| compound | symmetry | functional | result |
|---|---|---|---|
| Ir8Pd | I4/mmm | r2SCAN meta-GGA | interband part of Im ε(ω) at a photon energy of 3 eV 17; interband part of Im ε(ω) at a photon energy of 5 eV 5.8 |
| CaLaPt10Sb2 | R-3 | r2SCAN meta-GGA | interband part of Im ε(ω) at a photon energy of 0.5 eV 62; interband part of Im ε(ω) at a photon energy of 0.75 eV 53; interband part of Im ε(ω) at a photon energy of 1 eV 46; interband part of Im ε(ω) at a photon energy of 1.25 eV 35; interband part of Im ε(ω) at a photon energy of 1.5 eV 32; interband part of Im ε(ω) at a photon energy of 2 eV 26 |
| Pd6In2B | Fm-3m | r2SCAN meta-GGA | interband part of Im ε(ω) at a photon energy of 3 eV 8.0; interband part of Im ε(ω) at a photon energy of 5 eV 6.2 |
| Fe3InSnS2 | R-3m | r2SCAN meta-GGA | interband part of Im ε(ω) at a photon energy of 3 eV 12; interband part of Im ε(ω) at a photon energy of 5 eV 7.9 |
| YAg4Si2 | Cmmm | r2SCAN meta-GGA | interband part of Im ε(ω) at a photon energy of 3 eV 11; interband part of Im ε(ω) at a photon energy of 5 eV 7.0 |
| Sc2AuSi2 | C2/m | r2SCAN meta-GGA | interband part of Im ε(ω) at a photon energy of 0.5 eV 55; interband part of Im ε(ω) at a photon energy of 0.75 eV 40; interband part of Im ε(ω) at a photon energy of 1 eV 22; interband part of Im ε(ω) at a photon energy of 1.25 eV 18; interband part of Im ε(ω) at a photon energy of 1.5 eV 16; interband part of Im ε(ω) at a photon energy of 2 eV 17 |
| CaRu2PN | Cmcm | r2SCAN meta-GGA | interband part of Im ε(ω) at a photon energy of 0.5 eV 33; interband part of Im ε(ω) at a photon energy of 0.75 eV 39; interband part of Im ε(ω) at a photon energy of 1 eV 38; interband part of Im ε(ω) at a photon energy of 1.25 eV 28; interband part of Im ε(ω) at a photon energy of 1.5 eV 22; interband part of Im ε(ω) at a photon energy of 2 eV 22 |
| Zr4GaC2P | P-6m2 | r2SCAN meta-GGA | interband part of Im ε(ω) at a photon energy of 0.5 eV 13; interband part of Im ε(ω) at a photon energy of 0.75 eV 18; interband part of Im ε(ω) at a photon energy of 1 eV 20; interband part of Im ε(ω) at a photon energy of 1.25 eV 20; interband part of Im ε(ω) at a photon energy of 1.5 eV 20; interband part of Im ε(ω) at a photon energy of 2 eV 15 |
| ScAgGe | P-62m | r2SCAN meta-GGA | interband part of Im ε(ω) at a photon energy of 3 eV 16; interband part of Im ε(ω) at a photon energy of 5 eV 8.3 |
| Ca3Ag2Au | P4/mmm | r2SCAN meta-GGA | interband part of Im ε(ω) at a photon energy of 0.5 eV 10; interband part of Im ε(ω) at a photon energy of 0.75 eV 4.2; interband part of Im ε(ω) at a photon energy of 1 eV 3.3; interband part of Im ε(ω) at a photon energy of 1.25 eV 3.6; interband part of Im ε(ω) at a photon energy of 1.5 eV 6.1; interband part of Im ε(ω) at a photon energy of 2 eV 6.7 |
| Ca3Cu2Ga7 | R-3m | r2SCAN meta-GGA | interband part of Im ε(ω) at a photon energy of 0.5 eV 88; interband part of Im ε(ω) at a photon energy of 0.75 eV 49; interband part of Im ε(ω) at a photon energy of 1 eV 38; interband part of Im ε(ω) at a photon energy of 1.25 eV 36; interband part of Im ε(ω) at a photon energy of 1.5 eV 26; interband part of Im ε(ω) at a photon energy of 2 eV 19 |
| Ca2RhPdN | P4/mmm | r2SCAN meta-GGA | interband part of Im ε(ω) at a photon energy of 3 eV 5.6; interband part of Im ε(ω) at a photon energy of 5 eV 3.4 |
| Y5Zn2Sn | I4/mcm | r2SCAN meta-GGA | interband part of Im ε(ω) at a photon energy of 3 eV 7.9; interband part of Im ε(ω) at a photon energy of 5 eV 7.3 |
| Sc2ZrCo | P4/mmm | r2SCAN meta-GGA | interband part of Im ε(ω) at a photon energy of 3 eV 14; interband part of Im ε(ω) at a photon energy of 5 eV 7.0 |
| Mg3Rh2Ag | P4/mmm | r2SCAN meta-GGA | interband part of Im ε(ω) at a photon energy of 0.5 eV 44; interband part of Im ε(ω) at a photon energy of 0.75 eV 44; interband part of Im ε(ω) at a photon energy of 1 eV 46; interband part of Im ε(ω) at a photon energy of 1.25 eV 31; interband part of Im ε(ω) at a photon energy of 1.5 eV 23; interband part of Im ε(ω) at a photon energy of 2 eV 13 |
| Sc4ZnSnO | Cmcm | r2SCAN meta-GGA | interband part of Im ε(ω) at a photon energy of 3 eV 9.6; interband part of Im ε(ω) at a photon energy of 5 eV 6.7 |
| Y2Pd6Si | R-3m | r2SCAN meta-GGA | interband part of Im ε(ω) at a photon energy of 0.5 eV 62; interband part of Im ε(ω) at a photon energy of 0.75 eV 29; interband part of Im ε(ω) at a photon energy of 1 eV 21; interband part of Im ε(ω) at a photon energy of 1.25 eV 20; interband part of Im ε(ω) at a photon energy of 1.5 eV 15; interband part of Im ε(ω) at a photon energy of 2 eV 22 |
| Ta6Mo5Sb | Immm | r2SCAN meta-GGA | interband part of Im ε(ω) at a photon energy of 0.5 eV 66; interband part of Im ε(ω) at a photon energy of 0.75 eV 52; interband part of Im ε(ω) at a photon energy of 1 eV 40; interband part of Im ε(ω) at a photon energy of 1.25 eV 40; interband part of Im ε(ω) at a photon energy of 1.5 eV 39; interband part of Im ε(ω) at a photon energy of 2 eV 31 |
| Hf2ZrNbN | P4/mmm | r2SCAN meta-GGA | interband part of Im ε(ω) at a photon energy of 0.5 eV 22; interband part of Im ε(ω) at a photon energy of 0.75 eV 31; interband part of Im ε(ω) at a photon energy of 1 eV 36; interband part of Im ε(ω) at a photon energy of 1.25 eV 35; interband part of Im ε(ω) at a photon energy of 1.5 eV 33; interband part of Im ε(ω) at a photon energy of 2 eV 20 |
| Sc2Rh3Si5 | C2/c | r2SCAN meta-GGA | interband part of Im ε(ω) at a photon energy of 3 eV 15; interband part of Im ε(ω) at a photon energy of 5 eV 10 |
| ZrPd9In2 | P4/mmm | r2SCAN meta-GGA | interband part of Im ε(ω) at a photon energy of 3 eV 12; interband part of Im ε(ω) at a photon energy of 5 eV 6.8 |
| LuScIn | P63/mmc | r2SCAN meta-GGA | interband part of Im ε(ω) at a photon energy of 0.5 eV 19; interband part of Im ε(ω) at a photon energy of 0.75 eV 18; interband part of Im ε(ω) at a photon energy of 1 eV 26; interband part of Im ε(ω) at a photon energy of 1.25 eV 35; interband part of Im ε(ω) at a photon energy of 1.5 eV 29; interband part of Im ε(ω) at a photon energy of 2 eV 16 |
| SrAgIn3 | I4mm | r2SCAN meta-GGA | interband part of Im ε(ω) at a photon energy of 3 eV 14; interband part of Im ε(ω) at a photon energy of 5 eV 3.0 |
| Ba2RhIr | Amm2 | r2SCAN meta-GGA | interband part of Im ε(ω) at a photon energy of 3 eV 11; interband part of Im ε(ω) at a photon energy of 5 eV 5.2 |